r2SCAN run on Pd8Au2Te (C2/m) finished: ⟨V_Bader⟩(Pd) = 15.3 Å3, ⟨V_Bader⟩(Au) = 17.4 Å3, ⟨V_Bader⟩(Te) = 18.0 Å3